Calculated properties

DFT (r2SCAN) run on Ti₃CN₂ (C2/m), neutral vacant Ti site (site 1 of 4), 36-atom host supercell finished: density of electronic states g(E) within roughly 0.4 eV on either side of the Fermi level = 0.276 states/eV per atom
DFT (PBEsol) run on VBiO₄ (P4/nbm) finished: lattice parameter a = 5.586 Å, c = 4.796 Å, density = 7.189 g cm⁻³, avg. NN distance r_NN = 1.851 Å, closest atom–atom distance = 1.732 Å; vs experiment: VBiO4 (pucherite, Pbcn): density 6.63 g/cm³ (calculated from unit cell, X-ray)
DFT (PBEsol) run on β-Si₃N₄, neutral vacant N site (site 2 of 2), 28-atom host supercell (remark: doubtful) finished: net spin magnetic moment per cell = 0.470 μ_B, maximum atom-resolved spin moment = 0.064 μ_B
DFT (r2SCAN) run on Pt₂SnS₂TeSe₃, atomically thin sheet finished: avg. NN distance r_NN = 2.488 Å, height difference Δz between the highest and lowest atoms = 3.050 Å, lattice parameter a = 6.447 Å, b = 6.454 Å, average nearest-neighbor distance around Se (CN = 3) = 2.584 Å, average nearest-neighbor distance around Te (CN = 3) = 2.728 Å
PBE+rVV10L run on beta-SbO₂ (C2/c) (remark: doubtful: it includes the strain energy of another functional's geometry) finished: ΔH_f = -1.45 eV/atom; vs experiment: Sb2O4 (cervantite, Pna21): formation enthalpy -907.5 kJ/mol (298.15 K)
DFT (PBEsol) run on ordered Sn₀.₅Si₀.₅O₂ (Cmmm), (010) face, 9.7 Å thick finished: electron affinity χ = 5.71 eV
DFT (PBEsol) run on CuZrSiAs (P4/nmm), (100) face, 7.3 Å thick finished: γ_surf = 1.81 J m-2
rSCAN run on BiSbSe₃, Mn replacing Bi in a sheet, x_Mn = 25% finished: net spin magnetic moment per cell = 4 μ_B, maximum atom-resolved spin moment = 3.965 μ_B
DFT (LDA) run on Na₄H₃F (P4/mmm), (110) face, 4.8 Å thick (remark: doubtful: it includes the strain energy of another functional's geometry) finished: γ_surf = 0.43 J m-2
revPBE run on ordered LiTa₀.₅Nb₀.₅O₃ (R3) finished: computed energy band gap = 3.45 eV
DFT (PBE) run on AlB2-type HfB₂ (P6/mmm), neutral H interstitial, 24-atom supercell at +1.6% (0001) epitaxial strain finished: density of electronic states g(E) within roughly 0.4 eV on either side of the Fermi level = 0.130 states/eV per atom
PET-OMAD-S (machine-learned potential) run on Al₃Ir (P6₃/mmc), (112̄0) face, 10.7 Å thick finished: γ_surf = 1.35 J m-2
DFT (PBEsol) run on AlScInYO₆ (R3) finished: bulk elastic modulus = 167 GPa
DFT (LDA) run on Ta3Nb (Fm-3m) finished: density of electronic states g(E) within roughly 0.4 eV on either side of the Fermi level = 1.285 states/eV per atom
DFT (PBE) run on TaNb5N6 (P-62m) finished: density of electronic states g(E) within roughly 0.4 eV on either side of the Fermi level = 0.198 states/eV per atom
DFT (LDA) run on Ag (Fm3̄m), (111) face, 21.5 Å thick finished: workfunction = 4.90 eV; vs experiment: work function 4.46 eV (single crystal, (111) face)